Calculated properties

lithium lutetium yttrium oxide (Li2LuYO4) in P4/mmm, tetragonal; r2SCAN; net magnetic moment μ 0.00 μB per atom
Dy3Hg2CdSn2 in Cmcm; r2SCAN (remark: 4f moments left out); net magnetic moment μ 0.00 μB per atom
CaPbSn intermetallic in Cmcm, orthorhombic; r2SCAN; net magnetic moment μ 0.00 μB per atom
Cs2PO3 in C2/m; r2SCAN; net magnetic moment μ 0.00 μB per atom
ZrTi2Mo2 intermetallic in I4/mmm, tetragonal; LDA; net magnetic moment μ 0.00 μB per atom
cesium zinc antimonide (CsZn4Sb3) in R-3m, rhombohedral; r2SCAN; net magnetic moment μ 0.00 μB per atom
Ta3O7F in Cmm2, orthorhombic; r²SCAN+rVV10; net magnetic moment μ 0.00 μB per atom
sodium mercury sulfide (Na2HgS2) in Ibam, orthorhombic; r2SCAN; net magnetic moment μ 0.00 μB per atom